DFT results

Hf3Zr4Sc5Co2Bi4 (Amm2) by EV93 → density of states N(E) averaged over approximately E_F ± 0.4 eV 0.829 states/eV per atom
NiCu5 (P-3m1), (10-10) surface, 4.3 Å film by HISS (remark: doubtful) → electron work function 4.41 eV